Calculated properties

When cesium calcium iodide in I4/mcm is calculated with r2SCAN+rVV10, the averaged effective mass of the heavier carrier type (electron or hole) is 1.79 m₀ and the heavier-to-lighter carrier mean effective mass ratio is 2.10.
When cinnabar-type mercury selenide in P3₂21 is calculated with r2SCAN+rVV10, the averaged effective mass of the heavier carrier type (electron or hole) is 1.47 m₀.
We ran r2SCAN+rVV10 on Ca₃In₂As₄ in Pnnm and found that its averaged effective mass of the heavier carrier type (electron or hole) is 0.28 m₀.
We ran r2SCAN meta-GGA on rock salt lead sulfide and found that its averaged effective mass of the heavier carrier type (electron or hole) is 0.20 m₀.
We ran r2SCAN+rVV10 on BaPb₂S₃ in I4/mmm and found that its averaged effective mass of the heavier carrier type (electron or hole) is 0.29 m₀.
We ran r2SCAN meta-GGA on TaNbS₈ in Cc and found that its averaged effective mass of the heavier carrier type (electron or hole) is 0.90 m₀.
When Na₂Pb₂O₃ in C2/c is calculated with r2SCAN meta-GGA, the averaged effective mass of the heavier carrier type (electron or hole) is 3.59 m₀.
We ran r2SCAN+rVV10 on Na₂SrSbH in Pmma and found that its averaged effective mass of the heavier carrier type (electron or hole) is 0.52 m₀ and its contrast between electron and hole directions is 16.5.